formula; symmetry; case; method; remark; result
MgY2Ni4Si3; P-4m2; -; PET-OMat-S (machine-learned potential); -; B0 121 GPa
ordered MnSe0.5Te0.5; Pmmn, #59; +1% biaxial strain in the (001) plane; r²SCAN; not the ground state; "largest Mn–ligand distance in the first coordination shell 2.966 angstrom; perpendicular strain ε⊥ along the (001) normal -0.701 %"
full-Heusler TiFe2Ge; -; -; r²SCAN; -; "crystal density 8.162 g/cm3; average nearest-neighbor distance ⟨dNN⟩ 2.485 angstrom; a-axis length 5.738 angstrom; mean distance d_avg of the 8 nearest atoms from the Ti site 2.485 angstrom"
Zr2CoSi2; C2/m, #12; -0.75% uniaxial strain along [001]; r²SCAN; -; average volume per atom 15.8 A^3/atom
Sr4Hg5La; P4/mmm, #123; -; GGA-PBEsol; without LO-TO splitting; ω_max(Γ) 118 cm⁻¹
AgSbTe2; R-3m, #166; -; DFT-LDA; -; "density of electronic states g(E) within roughly 0.2 eV on either side of the Fermi level 0.275 states/eV per atom; average electron speed at the Fermi level 7.202 10⁵ m/s"
orthorhombic perovskite YScO3; -; -3% uniaxial strain along [001]; r²SCAN; -; average volume per atom 12.2 A^3/atom
AgCo; P4/mmm; -; GGA-PBEsol; -; magnetic moment per atom 0.86 μB per atom